KLaO$_6$TiZr (I$\bar{4}$), +1.5% equibiaxial strain in (001) / HSE03 / computed band gap: 3.72 eV
3R-tungsten(IV) selenide / PBE+D3(BJ) / computed band gap: 0.89 eV [lab value: WSe2 (P63/mmc): band gap 1.2 eV (indirect)]
Al$_2$As$_6$Ga$_3$In (P3m1), -0.5% equibiaxial strain in (11$\bar{2}$0) / vdW-DF-C09 / computed band gap: 0.35 eV
MgO$_2$Sn (P4mm), under 2 GPa pressure / HSE06@PBE / computed band gap: 2.43 eV
HfO$_8$Ti$_2$V (Cmmm), uniaxial [100] strain of +1.6% / PBEsol / computed band gap: 0.00 eV
Pt2Bi (P4/nmm), -0.5% biaxial strain in the (100) plane / r2SCAN+rVV10 / computed band gap: 0.00 eV
ordered Sn$_{0.375}$Si$_{0.125}$Ge$_{0.5}$ (Amm2), +1.6% strain along the [001] axis, no transverse cell relaxation / PBE / computed band gap: 0.00 eV
Ga$_2$InSb$_3$ (P6$_3$mc) / PBEsol / computed band gap: 0.00 eV
In3P2Sb (Imm2) / r2SCAN+rVV10 / computed band gap: 0.37 eV
ordered GaTe₀.₅Se₀.₂₅S₀.₂₅, sheet, uniaxial ε = -2% along the shortest lattice translation / PBEsol / computed band gap: 1.40 eV
HfZrSSe3 (P3m1), -1.5% biaxial strain in the (0001) plane / HSE06 (remark: doubtful: the step to a band edge, which was taken from another method's bands, may not hold here) / computed band gap: 0.64 eV
Mo$_2$S$_2$SeTe, 2D sheet / LDA / computed band gap: 1.35 eV